Computed values

zinc-blende SiGe in F-43m, B on Si's site next to a vacancy of Si, an ordered alloy, charge 0, Cs symmetry by r2SCAN (remark: the cell may be too small; may depend on the cell's size and k-points) → mean distance from B to 4 Ge neighbours (for the defect's B) 2.142 Å, net spin moment 1 μB